- Sr3Mg4Au4 (No. 71), neutral magnesium on the strontium site (Mg_Sr) (14-fold site), 33 atoms/cell: DFT (PBEsol) electronic density of states near the Fermi level (within about 0.4 eV) 0.471 states/eV per atom
- Y2Ni4AlGe3 (No. 115): DFT (r2SCAN) volume per atom 15.7 Å³/atom